Q: What does HSE06 hybrid DFT give for an osmium-for-tin substitution (Os_Sn) in rutile tin(IV) oxide in P4_2/mnm (global-minimum configuration found for each charge state) (remark: the supercell may bias an open shell's anisotropy; not checked against measurements)?
A: The ΔEf (q = 0) at a hydrostatic volume change ΔV/V0 = -1.5% is -70 meV, the ΔEf (q = 0) at a hydrostatic volume change ΔV/V0 = +1.5% is 69 meV, the strain-induced shift in formation energy under -2% in-plane biaxial strain on (001), charge state q = 0 is -174 meV, the strain-induced shift in formation energy under +2% in-plane biaxial strain on (001), charge state q = 0 is 171 meV, the change in defect formation energy at -1% strain under uniaxial stress along [100], charge state 0 is -18 meV and the change in defect formation energy at +1% strain under uniaxial stress along [100], charge state 0 is 18 meV.

Q: What does rev-vdW-DF2 give for the band of the skeletal bend at C bonded to three C and Hf (mixed with the motion of the slab's own bonds; the lower in wavenumber of 2 such; 2 modes per cell) at the reacting site after the step Si-H* + Hf(MeCp)2Me(OMe) → Si-Hf(MeCp)2(OMe)* + CH4 on H-saturated Si(100)-2×1 (two H per dimer, one on each Si) (cell area 1.2 nm²) (remark: the product may have lower forms; less sure, as it couples to atoms that were held)?
A: The intensity-weighted average harmonic wavenumber is 326 cm^-1.

Q: What does G0W0@ωB97X-D3(BJ)//ωB97X-D3(BJ) give for gaseous WCl5(PMe3) (name: pentachloro(trimethylphosphine)tungsten) (remark: not checked against measurements)?
A: The BE of occupied level 1 (levels counted from the highest, degeneracies grouped) is 8.0 eV, the BE of occupied level 2 (levels counted from the highest, degeneracies grouped) is 10.0 eV, the BE of occupied level 3 (levels counted from the highest, degeneracies grouped) is 10.5 eV, the BE of occupied level 4 (levels counted from the highest, degeneracies grouped) is 10.8 eV, the BE of occupied level 5 (levels counted from the highest, degeneracies grouped) is 11.1 eV and the BE of occupied level 6 (levels counted from the highest, degeneracies grouped) is 11.3 eV.

Q: What does HSE06 hybrid DFT give for a missing Si atom near the SiO2/4H-SiC(1-100) interface (4H-SiC side of interface 2, depth 2.1 Å, site with 4 C neighbors) (remark: one site in one model; this method missed its lab check)?
A: The isotropic hyperfine constant a_iso for C-13 on the atom carrying the most spin, charge state -1 is 50.9 MHz.

Q: What does DFT (PBEsol) give for Bi_3 on OH-covered monoclinic HfO2(-111) (terminal OH: 2.3 nm⁻², bridging OH: 2.3 nm⁻²) (unreacted with the surface) (remark: the same calculation in r2SCAN+rVV10 missed its lab check)?
A: The energy of the non-flat (heaped or upright) geometry referenced to the flat-lying geometry is -0.02 eV.

Q: What does binary-encounter-Bethe (BEB) theory on G0W0 levels//ωB97X-D3(BJ) give for gaseous Sn(NMe2)2 (name: bis(dimethylamido)tin) (remark: not checked against measurements)?
A: The electron energy at the ionization cross section maximum is 68 eV.

Task: estimate the r2SCAN meta-GGA result for a Zn atom (with a share of the trapped electrons; neighbours O at 1.95 and 2.01 Å; nearest metal Zn at 2.43 Å; 1.57 Å from the defect) at an O vacancy (charge 0; the missing O was bonded to 1 In, 1 Ga and 2 Zn; nearest metals Zn at 1.6 Å, Zn at 1.6 Å, In at 2.0 Å, Ga at 2.3 Å and Zn at 3.3 Å) in a-InGaZnO (In:Ga:Zn = 2:1:3) (remark: such values missed their lab check; a learned potential made the glass).
Answer: ⁶⁷Zn quadrupolar coupling constant C_Q 36.5 MHz and quadrupolar asymmetry parameter ηQ 0.43

Task: estimate the ωB97M-V/SMD//B3LYP-D4 result for the fourth intermediate in the aqueous cleavage of the Si-N bond of Si(OSiH3)(NH2)2-NHSiH3 (a cluster model of silicon oxynitride) by H3PO4 with H3O⁺ (3 further explicit waters, etchant at 1 mol/L, its parts already together, associative path; at this point: adduct).
Answer: Wiberg bond order between the central Si and the leaving N 0.70, partial charge on the central Si from IAO population analysis 1.80 e and q_IAO(leaving N) -1.16 e

Task: estimate the TASK result for H interstitial near the interface between Al2O3 and In-terminated InAs(001) (2.1 Å into the InAs from interface 2, the lower cation-terminated (001) face of InAs against Al2O3, bonded to 1 As at charge +1, bonded to 1 In at charge -1) (remark: one site in one model; shallow levels aren't counted; includes a wider rearrangement of the stack).
Answer: stable charge state q for EF anywhere in the InAs band gap 1 e

Q: What does HSE06 on r2SCAN+rVV10 geometries give for Ba/W co-doped tetragonal HfO2 (P42/nmc) with 3.12% Ba and 3.12% W on the cation sites (cell and ions relaxed to zero stress, single Hf30BaWO64 SQS cell) (remark: not checked against measurements; the tetragonal cell is distorted, and is tetragonal only on average)?
A: The HOMO offset relative to the polar orthorhombic Pca2_1 phase, with levels aligned at the anions is -0.30 eV and the conduction-band-minimum shift from the polar Pca21 phase's value, anion-aligned is 0.45 eV.

Task: estimate the harmonic transition-state theory on r2SCAN+rVV10//rev-vdW-DF2 result for CF3CHCHC(CF3)O* dissociating to CF3CCHC(CF3)O* + H* on Al/Cu-terminated θ-CuAl2(101) (remark: the same calculation in rev-vdW-DF2 missed its lab check on barriers; the surface itself rearranges).
Answer: log10 k_fwd (s⁻¹) at 200 °C -0.4, log10 k_fwd (s⁻¹) at 300 °C 2.0 and log10 k_fwd (s⁻¹) at 400 °C 3.7

Q: What does r2SCAN+rVV10 give for tetragonal SrTiO3(001) with TiO2 termination, initially bare, after exchange of 2.5 O/nm², each for 2 Br (1.21 nm² surface cell) (remark: a rebuilt layer, which a real surface needn't reach; from a provisional projection)?
A: The pre-modification mean ICOHP of the back bonds to O that survive, at surface Ti that becomes bonded to 1 added Br is -4.82 eV and the average Ti-O back-bond ICOHP after surface modification (unbroken bonds, surface Ti with 1 added Br) is -4.68 eV.

Q: What does rev-vdW-DF2 give for an ordered monolayer of the thiol C11H22S (R-SH → RS* + H*, R = undec-10-enyl, H* on a surface anion) on pristine (-111) facet of monoclinic-phase ZrO2 (2.25 molecules per square nanometre, with 1 in the computational cell) (remark: this kind of calculation missed its lab check; such tilts were far too large)?
A: The angle between the chain axis and the surface normal is 68 degrees.

Q: What does rev-vdW-DF2 give for SiCl2 on Mo3Si(110) with Si termination and an C precoverage of 8.9 per nm² (surface cell area 1.35 nm²) (remark: the surface itself rearranges; an adsorbed state may be short-lived; may include a further rebuilding of the surface)?
A: The nearest surface Mo distance from adsorbate Cl is 2.63 Å, the minimum Si(ads)-Si(surf) bond distance is 2.39 Å, the nearest surface Mo distance from adsorbate Si is 2.53 Å and the longest Cl-Si bond length in the adsorbate is 2.22 Å.

Task: estimate the optB88-vdW//rev-vdW-DF2 result for *CH2C(O)CHCHCHCH → *CH2C(O)CHCHCHC + *H over Pt(111) (remark: the same calculation in rev-vdW-DF2 missed its lab check).
Answer: Ea from the adsorbed reactant 0.93 eV

Task: estimate the r2SCAN-D4//ωB97X-D3(BJ) result for the gas-phase ligand exchange TiH3I + SiH4 → TiH4 + SiH3I (remark: not checked against measurements).
Answer: heat of reaction ΔH at 298 K 131.3 kJ/mol